At the r2SCAN level, tetragonal Al2GaIn2P5 (I-4m2) shows a lattice parameter along the a axis of 3.982 Å, a cell parameter along the c axis of 28.30 Å, a D_calc of 3.761 g/cm3 and an average distance from each atom to its closest neighbor of 2.414 Å. According to r2SCAN, Ga6AlN3As4 (Imm2) has a lattice parameter along the a axis of 3.683 Å, a lattice parameter b of 3.686 Å, a cell parameter along the c axis of 35.52 Å, a D_calc of 5.421 g/cm3 and an average distance from each atom to its closest neighbor of 2.202 Å.